Q: What does HSE06-D3(BJ)//r2SCAN+rVV10 give for the reaction C6H4N3* + H* → benzotriazole at a full inhibitor layer of benzotriazole (bound by benzotriazole + OH* → C6H4N3* + H2O; 4.2 per nm²) on a-HfO2 with a surface OH coverage of 6.7 per nm² (A = 1.19 nm² per cell) (remark: r2SCAN+rVV10 missed its lab check on layers' densities and losses; one patch of a glass that a learned potential made)?
A: The activation barrier is 0.39 eV, the reaction energy (to the adsorbed products) is 0.14 eV, the reaction energy (to the separated products) is 1.21 eV and the desorption energy of the gaseous product is 1.07 eV.

Q: What does rev-vdW-DF2//r2SCAN+rVV10 give for the reaction RuCpEt(CO)2 → Ru(C5H5)Et(CO)* + CO* (RuCpEt(CO)2 = dicarbonyl(cyclopentadienyl)(ethyl)ruthenium) at a full inhibitor layer of butanethiol (bound by BuSH → C4H9S* + ½ H2; 5.6 per nm²) on pristine (100) surface of TiN (A = 1.78 nm² per cell) (remark: not checked against measurements; a structure isn't fully relaxed; from a constrained structure, not a true saddle; its electronic state is in doubt; other bonds change too; the reference layer relaxed to a lower form)?
A: The activation barrier (from the adsorbed state) is 5.72 eV.

Q: What does optB88-vdW//r2SCAN+rVV10 give for the reaction Cu(hfac)2 → C10HCuF12O4* + H* (by C-H scission; Cu(hfac)2 = bis(hexafluoroacetylacetonato)copper) at a full inhibitor layer of (dimethylamino)trimethylsilane (bound by SiMe3(NMe2) → SiC5H14N* + ½ H2; 1.9 per nm²) on Ru (0001), bare (A = 1.57 nm² per cell) (remark: not checked against measurements; an unconfirmed saddle; the adsorbed precursor is ionized, so this holds only at about one per cell; the inhibitors move aside, over an unknown barrier)?
A: The activation barrier (from the adsorbed state) is 1.09 eV.

Q: What does optB88-vdW//r2SCAN+rVV10 give for the reaction WF6 → WF5* + F* at a full inhibitor layer of acetic acid (bound by AcOH → C2H3O2* + ½ H2; 7.4 per nm²), less one molecule per cell, on bare W(110) (1.48 nm² cell) (remark: not checked against measurements; from a constrained structure, not a true saddle; the adsorbed precursor is ionized, so this holds only at about one per cell; the inhibitors move aside, over an unknown barrier)?
A: The activation barrier (from the adsorbed state) is 2.33 eV.

Q: What does rev-vdW-DF2//r2SCAN+rVV10 give for the reaction Si-H* + RuCp2 → Si-Ru(C5H5)* + CpH (RuCp2 = bis(cyclopentadienyl)ruthenium) on NH2/H-terminated Si(100)-(2×1) (one of each per dimer, all NH2 on the same side of the dimer row) (A = 1.18 nm² per cell) (remark: r2SCAN+rVV10 missed its lab check on barriers)?
A: The activation barrier (from the adsorbed state) is 2.18 eV and the transition-state energy (relative to the separated reactants) is 1.56 eV.

Task: estimate the ωB97M-V//r2SCAN+rVV10 result for the reaction Hf(NEtMe)4 → Hf(NEtMe)3* + NEtMe* (Hf(NEtMe)4 = tetrakis(ethylmethylamido)hafnium) on amorphous Al2O3 with 7.2 F per nm² (2.22 nm² cell) (remark: r2SCAN+rVV10 missed its lab check on barriers; includes a rearrangement of the surface; one patch of a glass that a learned potential made; the slab has a lower form).
Answer: activation barrier (from the adsorbed state) 0.91 eV

Task: estimate the rev-vdW-DF2//r2SCAN+rVV10 result for the reaction Mo(NMe2)3* + H2 → MoH(NMe2)2* + HNMe2 on amorphous WO3 with 4.1 OH per nm² (a model of tungsten's native oxide), carrying the product of O-H* + Mo(NMe2)4 → O-Mo(NMe2)3* + HNMe2 (A = 1.46 nm² per cell) (remark: not checked against measurements; one patch of a glass that a learned potential made; the precursor's own reaction is doubtful).
Answer: activation barrier (from the adsorbed state) 0.94 eV, transition-state energy (relative to the separated reactants) 0.87 eV, reaction energy (from the separated reactants to the adsorbed products) -0.10 eV, reaction energy (from the separated reactants to the separated products) 1.09 eV and desorption energy of the gaseous product 1.19 eV

Q: What does r2SCAN+rVV10 give for the reaction N-H* + RuCp2 → N-Ru(C5H5)* + CpH (RuCp2 = bis(cyclopentadienyl)ruthenium) on amorphous Si3N4 with 4.3 × 10¹⁴ F/cm² and 4.3 × 10¹⁴ NH/cm² (A = 1.16 nm² per cell) (remark: this method missed its lab check on barriers; a higher saddle may lie on the way; its edge-sharing tetrahedra may be unusually reactive; one patch of a glass that a learned potential made; the slab has a lower form)?
A: The activation barrier (from the adsorbed state) is 2.50 eV and the transition-state energy (relative to the separated reactants) is 1.83 eV.